Computed values

formula, case, method, remark, result
F in-diffusion saddle point for the mixed Si–Ti termination of Ti5Si3(0001), "2.1 F atoms per nm², between the lowest-energy surface and subsurface (depth ≤ 2.15 Å) sites", rev-vdW-DF2, -, height of F above the clean surface's top atoms -0.36 Å; distance from F to the nearest Ti 2.02 Å; Bader charge of F -0.85 e
polar orthorhombic (Pca21) Hf0.75Zr0.25O2 with Sc on 12.5% of the cation sites and compensating vacancies on 3.12% of the O sites, "relaxed lattice parameters and positions (zero stress), one Hf21Zr7Sc4O62 SQS, no configurational averaging", hybrid DFT (HSE06), not checked against measurements, lattice constant a 5.222 Å; lattice constant b 5.043 Å; lattice constant c 5.085 Å